We ran HSE06 hybrid DFT on Mg2Sn3GeO6 (Cm, No. 8) (remark: doubtful: it includes the strain energy of another functional's geometry) and found that its mixing energy relative to MgSn2O3 and MgGe2O3 in the C2/m structure is -2.360 meV per atom.